Simulation summary

Compound; Symmetry; System; Functional; Remark; Result; lab value
ordered Zr₀.₅Ti₀.₅Cl₄; P2; +1.5% biaxial strain parallel to (001), zero out-of-plane strain; DFT-LDA; doubtful; orientationally averaged effective hole mass (harmonic average) 1.904 m0; -
Be6 Ca1 Cd1 S8; P4̄2m; -; GGA-PBE; -; orientationally averaged effective hole mass (harmonic average) 0.937 m0; -
GaAl3O6; R3; +3% uniaxial strain along [0001], other dimensions held; PBE+D3(BJ); -; orientationally averaged effective hole mass (harmonic average) 2.001 m0; -
RbAu3Se2; P-3m1; +1.2% biaxial strain in the (0001) plane; revPBE; -; "orientationally averaged effective hole mass (harmonic average) 0.624 m0; strain energy 0.575 meV per atom; mean in-plane stress σ∥ (positive = tensile) 0.251 GPa"; -
novgorodovaite (CaCH₂O₃Cl); -; -; r2SCAN meta-GGA; doubtful; orientationally averaged effective hole mass (harmonic average) 2.870 m0; -
Ge1 N4 Si1 Zn2; Pc; -; GGA-PBEsol; -; orientationally averaged effective hole mass (harmonic average) 1.066 m0; -
Mg1 O4 Sn1 Zn2; P4̄2m; uniaxial strain ε = +0.8% along [001]; GGA-PBE; doubtful; orientationally averaged effective hole mass (harmonic average) 1.707 m0; -
W4SeTe7; P3m1; -; GGA-PBE; doubtful; orientationally averaged effective hole mass (harmonic average) 1.244 m0; -
Ge1 Sc2 Se2 Te2; I4̄m2; -3.6% biaxial strain parallel to (001); TASK; -; orientationally averaged effective hole mass (harmonic average) 0.134 m0; -
BiBr3; P-31m; -; PBE+D3(BJ); -; orientationally averaged effective hole mass (harmonic average) 1.260 m0; -
CdF2; Pbcn; -; GLLB-SC; doubtful; orientationally averaged effective hole mass (harmonic average) 3.253 m0; -
ordered Sn₀.₁₂₅Si₀.₃₇₅Ge₀.₅; P4̄m2; uniaxial strain ε = -1.6% along [001]; GGA-PBE; doubtful: the gap is so narrow that the bands may be inverted; orientationally averaged effective hole mass (harmonic average) 0.083 m0; -
tin dioxide; C2/c; -; GGA-PBE; doubtful; orientationally averaged effective hole mass (harmonic average) 1.434 m0; -
yttrium borate; Pm3̄m; -; GGA-PBE; -; orientationally averaged effective hole mass (harmonic average) 0.714 m0; -
Mo1 S1 Se1; P6̄m2; -; GLLB-SC; -; orientationally averaged effective hole mass (harmonic average) 0.801 m0; -
As1 Ca2 Cl1; P3m1; -; GLLB-SC; doubtful; orientationally averaged effective hole mass (harmonic average) 1.024 m0; -
HfTiS4; P3m1; -; LDA+SOC; doubtful: the gap is so narrow that the bands may be inverted; orientationally averaged effective hole mass (harmonic average) 0.199 m0; -
InGa3Se3S; P3m1; at 1.5 GPa; rev-vdW-DF2; -; orientationally averaged effective hole mass (harmonic average) 0.153 m0; -
ordered HfS₁.₅Se₀.₅; P3m1; -; PBE+D3(BJ); -; orientationally averaged effective hole mass (harmonic average) 0.308 m0; -
B1 N5 Sc4; C2/m; -; r2SCAN+rVV10; -; orientationally averaged effective hole mass (harmonic average) 0.373 m0; -
Hf1 Se8 Ti1 Zr2; I4̄2m; -; GGA-PBEsol; doubtful: the gap is so narrow that the bands may be inverted; orientationally averaged effective hole mass (harmonic average) 0.302 m0; -
mercuric sulfate; F4̄3m; -; PBE+D3(BJ); doubtful; orientationally averaged effective hole mass (harmonic average) 7.025 m0; -
3R-gallium selenide; -; +2.4% biaxial strain parallel to (0001); r2SCAN meta-GGA; -; orientationally averaged effective hole mass (harmonic average) 0.250 m0; GaSe (phase not stated): hole mass 0.5 m_e (density-of-states, approximate value, p-type, Hall constant)
Al1 In1 N4 Sc2; P2/m; -; revTPSS; doubtful; orientationally averaged effective hole mass (harmonic average) 0.446 m0; -